* MnNiCu2 (space group I4/mmm): HSE12s magnetic moment 1.2 μB per atom
* Y8Sn5Bi (space group I-4), neutral Y-on-Sn antisite (site 2 of 2), 28-atom cell: GGA-PBEsol density of states within about 0.4 eV of the Fermi level 0.812 states/eV per atom
* Ba-La-Co-Cu compound Ba3La6CoCu2 (space group P-31m): HISS volume 41 Å³ per atom
* Ta-V-Mn compound TaV2Mn3 (space group P4/mmm), neutral Mn-on-vanadium antisite defect, 24-site supercell: r2SCAN meta-GGA (remark: doubtful: the cells may be in different spin or electronic states, so their differences needn't come from the stated change) density of states within about 0.4 eV of the Fermi level 0.542 states/eV per atom, spin polarisation near the Fermi level -4.48 %, net spin moment of the cell 7.729 μB, largest spin moment on one atom 3.267 μB
* Hf-Zr-Co-In compound Hf2Zr2Co2In5 (space group P2/m), neutral Co-on-In antisite defect (next to 1 Co, 4 Hf, 5 In and 2 Zr), relative to the pure elements, supercell of 33 atoms: r2SCAN meta-GGA (remark: doubtful: the cells may be in different spin or electronic states, so their differences needn't come from the stated change) formation energy 1.2 eV
* Cs2Rh2NiS4 (cesium rhodium nickel sulfide) (space group Fmmm), (110) slab, 10.1 Å slab: DFT-LDA ionization energy 3.7 eV
* Ga4Al4Te3Se5 (space group P3m1), Sb-for-Te substitution (site 1 of 3), 1-in-9 replacement: r2SCAN+D3(BJ) (remark: doubtful: the moment doesn't fit the electron count, so bands are partly filled on this k-mesh) computed gap between filled and empty levels 0.000 eV
* Nb4MoGe3 (niobium molybdenum germanide) (space group I4/mcm), (101) slab, 6.8 Å slab: r2SCAN meta-GGA work function 4.0 eV